First-principles data

the gas-phase dissociation SeH(NEtMe) → SeH + NEtMe by PBE0-D3(BJ)//ωB97X-D3(BJ) (remark: not checked against measurements) => bond dissociation energy at 0 K 1.93 eV
gas-phase dissociation Si(allyl)(OMe)3 → Si(OMe)3 + allyl by r2SCAN-D4//ωB97X-D3(BJ) (remark: not checked against measurements) => bond dissociation energy at 0 K 3.03 eV
gas-phase dissociation MoMeCl → MoMe + Cl by PBE0-D3(BJ)//ωB97X-D3(BJ) (remark: not checked against measurements) => bond dissociation energy at 0 K 4.00 eV
the gas-phase dissociation GaHMeCl → GaMeCl + H by r2SCAN-D4//ωB97X-D3(BJ) (remark: not checked against measurements) => bond dissociation energy at 0 K 3.20 eV
the gas-phase dissociation HNsBu2 → NsBu2 + H, parent molecule: di-sec-butylamine by ωB97M-V//ωB97X-D3(BJ) (remark: not checked against measurements) => bond dissociation energy at 0 K 3.91 eV
gas-phase dissociation Al(vinyl)2 → Al(vinyl) + C2H3 by B2GP-PLYP-D3(BJ)//ωB97X-D3(BJ) (remark: not checked against measurements) => bond dissociation energy at 0 K 2.29 eV
gas-phase dissociation iPrOH → CH3CHOH + CH3, parent molecule: isopropanol by B2GP-PLYP-D3(BJ)//ωB97X-D3(BJ) (remark: not checked against measurements) => bond dissociation energy at 0 K 3.55 eV
removal of one fluorine atom from an isolated SiFI3 molecule to leave SiI3 by B2GP-PLYP-D3(BJ)//ωB97X-D3(BJ) (remark: not checked against measurements) => bond dissociation energy at 0 K 6.05 eV